DFT results

bare, unpassivated NiSi(010) (space group No. 62, Pnma setting, b shortest), surface Ni atom (bonded to 5 Si, and to C and Ni of the adsorbate; 0.3 Å above the adsorbate-free surface's top heavy atom) beside intact adsorbed Ni(CO)4, adsorbed at a surface density of 0.89 × 10¹⁴ per cm² by PBEsol ΔSCF on r2SCAN+rVV10 geometries (remark: its lab check passed, but had no case like this; the thin slab distorts; the surface is metastable, as it has a lower form; partly dissociated, with a bond stretched by over 18%; at best metastable, as a reacted form is lower) -> nickel 2p3/2 core-electron binding energy shift (ΔCEBE) from the same level in the substrate -0.30 eV
clean Ni(111), surface Ni atom (bonded to 9 Ni, and to Cl and Mo of the adsorbate; 0.1 Å above the adsorbate-free surface's top heavy atom; one of 2 alike) beside the adsorbed product of the step MoCl5 → MoCl4* + Cl*, adsorbed at a surface density of 1.20 × 10¹⁴ per cm² by PBEsol ΔSCF on r2SCAN+rVV10 geometries (remark: its lab check passed, but had no case like this; the product may have lower forms; about the mean of a spin-split line) -> nickel 2p3/2 core-electron binding energy shift (ΔCEBE) from the same level in the substrate -0.12 eV